one Sc atom on a free-standing pristine WS2 monolayer with the trigonal prismatic 1H structure, adsorbed state, relaxed by r²SCAN+rVV10 → Bader charge of Sc 1.03 e, Hirshfeld moment of Sc 1.55 μB, net spin moment 3 μB, shortest Sc-S distance 2.54 Å, shortest Sc-W distance 3.33 Å
SiI3 on Si/Ti-terminated Ti5Si3(0001) by optB88-vdW//rev-vdW-DF2 (remark: the same calculation in rev-vdW-DF2 missed its lab check; the program warned about an electronic state; some starts fell apart, so it may be short-lived) → formation energy (against HI(g), SiH4(g) and H2(g)) -5.51 eV